{"compound": "TiCoNiCu", "space_group": "P4mm", "method": "DFT (PBEsol)", "heat of formation [eV/atom]": -0.25}
{"compound": "Rb3LuSc2Po6", "space_group": "C2/m", "method": "HSE06 hybrid DFT", "heat of formation [eV/atom]": -1.23}
{"compound": "SrLaCu2Sb2", "space_group": "P-3m1", "method": "r2SCAN meta-GGA", "heat of formation [eV/atom]": -0.88}
{"compound": "K2CdGeO4", "space_group": "I-4", "method": "r2SCAN meta-GGA", "heat of formation [eV/atom]": -1.76}
{"compound": "Sr4CrFeO6", "space_group": "C2/m", "method": "r2SCAN meta-GGA", "remark": "not the ground state; doubtful: the run may have ended in a false, metastable or unconverged electronic or spin state", "heat of formation [eV/atom]": -2.58}
{"compound": "BeZn3SeS3", "space_group": "R3m", "method": "OFR2", "heat of formation [eV/atom]": -0.90}
{"compound": "antimony tritelluride", "space_group": "P-3m1", "method": "DFT-LDA", "remark": "doubtful: it includes the strain energy of another functional's geometry", "heat of formation [eV/atom]": -0.09, "observed": "Sb2Te3 (rhombohedral, R-3m): formation enthalpy -0.117 eV/atom (298 K)"}
{"compound": "MgZn4S4Se", "space_group": "Imm2", "method": "MACE-MPA-0 (machine-learned potential)", "heat of formation [eV/atom]": -0.91}
{"compound": "La2AsSe", "space_group": "P4/mmm", "method": "DFT-LDA", "remark": "doubtful: it includes the strain energy of another functional's geometry", "heat of formation [eV/atom]": -1.82}
{"compound": "MgZr2Pt", "space_group": "P4mm", "method": "r2SCAN-L", "remark": "doubtful: it includes the strain energy of another functional's geometry", "heat of formation [eV/atom]": -0.53}
{"compound": "monostrontium ruthenate", "space_group": "Imma", "method": "OFR2", "heat of formation [eV/atom]": -1.95}
{"compound": "Zr2Pd2InSb", "space_group": "I-42d", "method": "LAK", "remark": "doubtful: it includes the strain energy of another functional's geometry", "heat of formation [eV/atom]": -0.68}
{"compound": "BaPbIn4O8", "space_group": "P2/m", "method": "r2SCAN meta-GGA", "heat of formation [eV/atom]": -1.79}
{"compound": "V4Fe3CoPt2Ni6", "space_group": "C2", "method": "r2SCAN meta-GGA", "heat of formation [eV/atom]": -0.22}
{"compound": "Zr2CrTi3", "space_group": "P63/mmc", "method": "PET-OMat-S (machine-learned potential)", "heat of formation [eV/atom]": 0.08}
{"compound": "Zr4Pd2BiSb5", "space_group": "I-42m", "method": "PET-OMat-S (machine-learned potential)", "heat of formation [eV/atom]": -0.54}
{"compound": "VSn2Se6", "space_group": "C2/m", "system": "sheet, 1 layer", "method": "r2SCAN+D3(BJ)", "heat of formation [eV/atom]": -0.43}
{"compound": "Hf4Ti4C5", "space_group": "R3m", "method": "mBEEF", "heat of formation [eV/atom]": -0.81}
{"compound": "Pt2CuIn", "space_group": "I4/mmm", "method": "MS0", "remark": "doubtful: it includes the strain energy of another functional's geometry", "heat of formation [eV/atom]": -0.38}
{"compound": "Zr3Rh2PdAl2In", "space_group": "Amm2", "method": "r2SCAN meta-GGA", "heat of formation [eV/atom]": -0.85}
{"compound": "YSc8", "space_group": "I4/mmm", "method": "MS1", "remark": "doubtful: it includes the strain energy of another functional's geometry", "heat of formation [eV/atom]": 0.07}
{"compound": "GaAlBi2", "space_group": "R3m", "method": "DFT (PBEsol)", "heat of formation [eV/atom]": 0.08}
{"compound": "MoSSe", "space_group": "Pmma", "method": "r2SCAN+rVV10", "remark": "doubtful: it includes the strain energy of another functional's geometry", "heat of formation [eV/atom]": -0.89}
{"compound": "Sc4ZrPd5", "space_group": "P4/mmm", "method": "OFR2", "remark": "doubtful: it includes the strain energy of another functional's geometry", "heat of formation [eV/atom]": -0.81}
{"compound": "Au6In3Sb2", "space_group": "P21/c", "method": "r2SCAN+D3(BJ)-ATM", "heat of formation [eV/atom]": -0.08}
{"compound": "ZrTaSnSe6", "space_group": "Cm", "method": "rVV10", "heat of formation [eV/atom]": -0.76}
{"compound": "CrAlSe3", "space_group": "Cmc2_1", "method": "SevenNet-0 (machine-learned potential)", "remark": "doubtful: it includes the strain energy of another functional's geometry", "heat of formation [eV/atom]": -0.70}
{"compound": "Ni5PdFe2", "space_group": "I4/mmm", "method": "PET-OMat-S (machine-learned potential)", "heat of formation [eV/atom]": -0.06}
{"compound": "Sn5Ge2Si5", "space_group": "Pm", "method": "r2SCAN meta-GGA", "heat of formation [eV/atom]": 0.16}
{"compound": "monazite-type strontium selenate", "method": "PBEsol+D3(BJ)", "remark": "doubtful: it includes the strain energy of another functional's geometry", "heat of formation [eV/atom]": -1.78, "observed": "formation enthalpy -1143 kJ/mol (298 K)"}
{"compound": "CuInTe2", "space_group": "Pmn21", "method": "DFT (PBEsol)", "heat of formation [eV/atom]": -0.17, "observed": "CuInTe2 (I-42d): formation enthalpy -107.1 kJ/mol"}
{"compound": "La2Bi2O4I3Br", "space_group": "I4mm", "method": "r2SCAN+D3(BJ)", "heat of formation [eV/atom]": -2.26}